a Si dangling bond (backed by three O) with added H near the interface of nitrided SiO2 on Si(110), 6.1 Å into the amorphous SiO2 from interface 1
functional: r2SCAN meta-GGA
remark: one site in one model; shallow levels aren't counted; a lower structure may be missing
stable charge across the gap of Si: 0.00 e